Computed values

crystal, space group, functional, result
V4SiSb2, "I4/mcm, #140", r²SCAN, magnitude of the V spin magnetic moment with spin-orbit coupling 1.49 Bohr magnetons
Ba2NdNbO6, Fm-3m, r²SCAN, oxygen 2p occupation number per atom 5.0; occupied O 2p band centre relative to the VBM -1.56 eV
Cu2Au8Zn, "C2/m, #12", r²SCAN, average Bader volume of Cu 11.2 Å^3; average Bader volume of Au 18.1 Å^3; average Bader volume of Zn 11.4 Å^3
Sn2Se3, "P-3m1, #164", r2SCAN+rVV10, width of the energy range where the principal components of Re ε differ in sign 0.00 eV; mean imaginary part of the interband dielectric function from 800 to 2500 nm 14
FePd2Te6, "C2/m, #12", r2SCAN+rVV10, avg. Bader charge (Fe) 0.55 e; avg. Bader charge (Pd) -0.16 e; avg. Bader charge (Te) -0.04 e
C9H14F6N3P, "P-1, #2", r2SCAN+rVV10, electron density-of-states effective mass 2.5 m_0; Nc at 300 K 1e+20 cm⁻³; energy difference between the first and second conduction bands 0.15 eV; hole eff. mass 27 m_0; hole density-of-states effective mass 12 m_0; valence band effective density of states Nv at 300 K 1e+21 cm⁻³
Pt8Al2Ge, "C2/m, #12", r²SCAN, computed energy gap 0.00 eV
Lu2TiO5, "Pnma, #62", r2SCAN + SOC, spin splitting ΔEVB 0.00 meV; valence-band linear Rashba/Dresselhaus spin-splitting coefficient 0.00 eV Å; SOC-induced conduction-band spin splitting 0.00 meV; coefficient α of the linear-in-k spin splitting in the conduction band 0.00 eV Å
Na5TiCl8, Cmmm, r2SCAN+U+rVV10, avg. Bader charge (Na) 0.88 e; avg. Bader charge (Ti) 1.93 e; avg. Bader charge (Cl) -0.79 e
Ta2Cr2CoNi, "Amm2, #38", r²SCAN, magnetic polarization J 0.29 T; DOS spin polarization at EF -18 %
GaTi4Se4S4, F-43m, r²SCAN, electric field gradient (EFG) Vzz at gallium nuclei 0.00 ×10²¹ V/m²; electric field gradient (EFG) Vzz at titanium nuclei 1.69 ×10²¹ V/m²; EFG asymmetry parameter η at the Ti site 0.02; magnitude of CQ(Ti) 10.1 MHz; highest-frequency Ti NQR line 2.16 MHz; electric field gradient (EFG) Vzz at selenium nuclei 17.5 ×10²¹ V/m²
LaNiGa, "P21/c, #14", r²SCAN, gallium 4s occupation number per atom 1.2; Ga 4s-band center vs. EF (occupied states) -6.53 eV; gallium 4p occupation number per atom 2.3; Ga 4p-band center vs. EF (occupied states) -2.14 eV
LaNi2Ga2, "Fddd, #70", r²SCAN, heat of formation -0.56 eV per atom
Cs2NaCrI6, "P-3m1, #164", r2SCAN+U+rVV10 shifted to the HSE06 gap, RI at 589 nm (polarization ⊥ c) 2.36; RI at 589 nm (along c) 2.19
Cs2Na2USe4, "C2/m, #12", r2SCAN+rVV10, electron band mass 46.00 m_0
Ca2Cu3Ge2, "C2/m, #12", r²SCAN, Ca 3d partial density of states at the Fermi level per eV per Ca atom 0.27; Cu 3d partial density of states at the Fermi level per eV per Cu atom 0.10; Ge 4s partial density of states at the Fermi level per eV per Ge atom 0.039; Ge 4p partial density of states at the Fermi level per eV per Ge atom 0.38
MgTi8S16, P-3m1, r2SCAN+rVV10, average volume per atom 19.1 Å³ per atom
Hf3Ti3Ge2Si, P-62m, r²SCAN, heat of formation -0.79 eV per atom
MgZn5Ga8, "I-4, #82", r²SCAN, average Bader volume of Mg 7.2 Å^3; average Bader volume of Zn 15.9 Å^3; average Bader volume of Ga 19.8 Å^3
La2Ni3Zn, "Fmmm, #69", r²SCAN, zinc 3d occupation number per atom 9.9; Zn 3d-band center vs. EF (occupied states) -7.50 eV
CaNi(SeO4)2, "R-3, #148", r2SCAN+U, magnitude of CQ(Ni) 2.72 MHz; highest-frequency Ni NQR line 1.36 MHz; electric field gradient (EFG) Vzz at selenium nuclei -1.49 ×10²¹ V/m²; EFG asymmetry parameter η at the Se site 0.00
CsZn2MnI8, "R-3, #148", r2SCAN+U+rVV10, average Bader volume of Cs 40.5 Å^3; average Bader volume of Zn 15.4 Å^3; average Bader volume of Mn 13.4 Å^3; average Bader volume of I 45.2 Å^3
FeCo2Al3, "P4/mmm, #123", r²SCAN, interband ε2 at 3 eV 10; interband ε2 at 5 eV 10
Y8Bi3SbTe4, "R-3m, #166", r2SCAN+rVV10, unscreened plasma frequency 4.19 eV; rms electron group velocity at EF 7.18 ×10⁵ m/s; electrical resistivity times electron MFP 20.8 ×10⁻¹⁶ Ω m²; minimum plasma frequency 4.15 eV; maximum Drude plasma frequency 4.29 eV; product of resistivity and electron mean free path along the most favourable axis 20.1 ×10⁻¹⁶ Ω m²
V3Al, "Pm-3n, #223", r²SCAN, average Bader volume of V 13.7 Å^3; average Bader volume of Al 15.7 Å^3
HfMnRu2, "P4/mmm, #123", r²SCAN, mean imaginary part of the interband dielectric function from 800 to 2500 nm 32
ScP5, P21/m, r²SCAN, effective mass of holes at 5° to the bc-plane normal 0.69 m_0; mh* along b 0.76 m_0; hole effective mass mh* at 5° from [001] 1.0 m_0
YHf3Pd12, "P4/mmm, #123", r²SCAN, interband ε2 at 0.5 eV 6.2; interband ε2 at 0.75 eV 3.5; interband ε2 at 1 eV 5.1; interband ε2 at 1.25 eV 6.7; interband ε2 at 1.5 eV 11; interband ε2 at 2 eV 30
mückeite (BiCuNiS3), -, HSE, computed smallest direct gap 1.41 eV; computed SOC-corrected band gap 1.22 eV; computed smallest direct gap including spin–orbit coupling (SOC) 1.22 eV
MgRhIn3, "Cmcm, #63", r²SCAN, reflectance (λ = 450 nm) 63 %; reflectance (λ = 550 nm) 64 %; reflectance (λ = 633 nm) 67 %; reflectance (λ = 650 nm) 68 %
Ba2MnUO6, "Fm-3m, #225", r2SCAN+U, uranium 5f occupation number per atom 2.5; occupied U 5f band centre relative to the VBM -3.13 eV; oxygen 2p occupation number per atom 4.9; occupied O 2p band centre relative to the VBM -3.32 eV
SrMn3O(PO4)3, "P21/m, #11", r2SCAN+U, electron band mass 1.70 m_0